Formula & Case & Theory & Remark & Adsorption energy (negative if bound) [eV] & Adsorption energy (against half a free O2 molecule) [eV] \\
\hline
atomic O adsorbed on α-cristobalite SiO2(101) with 4.9 Si-CH3 per nm² & coverage 0.61 per nm² & rev-vdW-DF2//r2SCAN+rVV10 & not checked against measurements; at best metastable, as a reacted form is lower in r2SCAN+rVV10 & -0.21 & 2.87 \\